DFT results

Compound & Space group & System & Functional & Peak thermoelectric power factor per relaxation time at 300 K [×10¹⁰ W/(m K² s)] & Peak thermoelectric power factor per relaxation time at 600 K [×10¹⁰ W/(m K² s)] & Peak thermoelectric power factor per relaxation time at 900 K [×10¹⁰ W/(m K² s)] \\
\hline
CdZnSe2 & R3m & electrons & HSE06 + SOC & 1.4 & 3.8 & 6.9 \\